Simulation summary

Cr4 O1 S5 (C2) by DFT (r2SCAN) => maximum on-site magnetic moment 2.49 μB, volume magnetization μ_0M 0.00 T, FM stabilisation energy against the most favourable competing order -15 meV per magnetic atom